Computed values

At the GGA-PBE level, iridium (at 10 GPa) shows a density of states within about 0.2 eV of the Fermi energy of 0.884 states/eV per atom and an average electron speed at the Fermi level of 8.116 10⁵ m/s.

According to DFT-LDA, HfO8SiZn4 (I-4) has a ΔEf of -2.4 eV per atom.

At the GGA-PBE level, Cu3SeTe2 (P-6m2) shows a theoretical band-gap energy of 0.0 eV.

According to PBE+D3(BJ), VPtSe4 (C2/m) (-2.4% biaxial strain in the (100) plane, other dimensions held) has a net spin moment of 0.2 μ_B/atom.